First-principles data

[r2SCAN meta-GGA] SnSc3B(110) (No. 221), half a plane of Sc termination above ScSnB: surface energy = 1.64 J/m²